Simulation summary

When an ordered monolayer of the alcohol C4H10O (R-OH → RO* + H*, R = butyl, H* on a surface anion) on bare Cu2O(111) is calculated with BEEF-vdW on rev-vdW-DF2 geometries (remark: not checked against measurements; a non-stoichiometric surface may be more stable; a small difference, which magnifies errors; at one density or more, not every molecule is bonded to the surface; at one density or more, protons moved, so the layer isn't quite the equation's product; at one density or more, includes a rearrangement of the surface), the ΔE per added molecule (3.23 → 4.84 molecules/nm², ΔE < 0 favorable) is -0.6 eV.
When an O atom (bonded to 2 In and 1 Ga; 3.18 Å from the defect) at interstitial H (charge -1; as H on metal; nearest metals In at 1.7 Å, Ga at 2.3 Å, In at 3.0 Å, Ga at 3.2 Å and Ga at 3.2 Å) in amorphous ternary oxide containing indium and gallium in a mole ratio of 3 to 1 is calculated with LAK on r2SCAN geometries (remark: such values missed their lab check; a learned potential made the glass; the structure isn't a minimum in HSE06; usually not the lowest form at this charge; includes a lasting rearrangement of the glass), the C_Q(¹⁷O) is 2.75 MHz.